Simulation summary

PBEsol gives W_Cu in GeCu2O4 in No. 70 (substitution level 1/8) a substitution energy of -2.48 eV. HSE06 gives the (001) surface plane of CaMgS2 in No. 63 (thickness t = 10.9 Å) a VBM depth below vacuum of 5.80 eV. SevenNet-l3i5 (machine-learned potential) gives In_Sn in stannite Cu2HgSnSe4 (substitution level 1/5) a substitution energy of -0.30 eV. r2SCAN+D3(BJ) predicts that the (100) surface plane of TiGeO4 in No. 12 (thickness t = 9.3 Å) has a surface energy σ of 1.48 J/m2. r2SCAN gives the (001) surface plane of Ca4FeO5 in No. 87 (thickness t = 9.4 Å) an average nearest-neighbor distance ⟨dNN⟩ of 2.262 Å, an extent of the slab's atomic coordinates along the surface normal of 7.083 Å and a closest atom–atom distance of 2.146 Å. HSE06 predicts that Cd_Zn (12-fold site) in Mg7YZn5 in No. 5 (substitution level 1/10) has a substitution energy of 0.00 eV. SevenNet-0 (machine-learned potential) gives ZnSnAsSb in No. 24 a bulk modulus B0 of 47 GPa. r2SCAN gives Sb_In in B2 PdIn (substitution level 1/16) (remark: doubtful) a substitution energy of 0.91 eV. LDA gives v_As^× in ordered In0.75Al0.25As0.5Sb0.5 in No. 42 (vs. pure elements, 32 atoms/cell) (remark: doubtful: it includes the strain energy of another functional's geometry) a ΔEf of 2.73 eV. r2SCAN gives hexagonal WSi2 a cell length a of 4.579 Å and a cell parameter along the c axis of 6.611 Å. As measured, it has a = 4.614, c = 6.414 Å (hexagonal). PBEsol predicts that Cl_Se in LiCu2TaSe4 in No. 111 (substitution level 1/16) has a M_tot per cell of 0.996 μB and a largest local spin magnetic moment μ_spin of 0.377 μB. PET-MAD-S 1.6 (machine-learned potential) predicts that the (110) surface plane of Ti3Ni2 in No. 123 (thickness t = 8.4 Å) has a surface energy σ of 1.84 J/m2. HSE06 predicts that the (100) surface plane of Al2S3 in No. 12 (thickness t = 22.3 Å) has an average nearest-neighbor distance ⟨dNN⟩ of 2.273 Å, an extent of the slab's atomic coordinates along the surface normal of 20.28 Å and a closest atom–atom distance of 2.214 Å. HSE06 gives Ni_Pd in Ca3Pd4Al4 in No. 121 (substitution level 1/12) a substitution energy of 1.25 eV. PET-OMAD-S (machine-learned potential) predicts that AgCd2GaS4 in No. 121 has a bulk modulus B0 of 63 GPa. HISS gives Zn substituting for Sn in Sc4RuRh2Sn in R-3m (1 in 4) a near-Fermi-level density of states (DOS, window half-width ≈ 0.4 eV) of 0.353 states/eV per atom.